- Ba2CuZn3Sn4 (P-4m2), neutral zinc vacancy (4-fold site), 30-atom cell: DFT (r2SCAN) avg. 1NN radial relaxation around the defect (+ outward, − inward) -0.086 Å, displacement d_max of the most displaced host atom 0.124 Å
- La2ZnVO6 (R-3), neutral lanthanum vacancy, 30-atom cell: DFT (r2SCAN) avg. 1NN radial relaxation around the defect (+ outward, − inward) 0.150 Å, displacement d_max of the most displaced host atom 0.410 Å
- Co4PtAl5 (P4/mmm), neutral cobalt antisite on the aluminum site (site 3 of 3), 40-atom cell: DFT (r2SCAN) avg. 1NN radial relaxation around the defect (+ outward, − inward) -0.015 Å, displacement d_max of the most displaced host atom 0.064 Å
- Sc2TeS (R3m), neutral sulfur antisite on the tellurium site, 28-atom cell: DFT (r2SCAN) avg. 1NN radial relaxation around the defect (+ outward, − inward) -0.130 Å, displacement d_max of the most displaced host atom 0.161 Å
- Ge2Sb4STe7 (Cm), neutral tellurium vacancy (site 3 of 7), 42-atom cell: rVV10 avg. 1NN radial relaxation around the defect (+ outward, − inward) -0.165 Å, displacement d_max of the most displaced host atom 0.650 Å
- MnGa2S3Te (P1), neutral gallium antisite on the tellurium site, 35-atom cell: DFT (r2SCAN) avg. 1NN radial relaxation around the defect (+ outward, − inward) 0.029 Å, displacement d_max of the most displaced host atom 0.223 Å
- WVS2Se2 (P3m1), neutral V-on-W antisite (next to 3 S and 3 Se), 36-atom cell: r2SCAN+D3(BJ) avg. 1NN radial relaxation around the defect (+ outward, − inward) -0.050 Å, displacement d_max of the most displaced host atom 0.071 Å
- SrFe2PAs (I4mm), neutral strontium vacancy, 25-atom cell: DFT (r2SCAN) avg. 1NN radial relaxation around the defect (+ outward, − inward) -0.018 Å, displacement d_max of the most displaced host atom 0.129 Å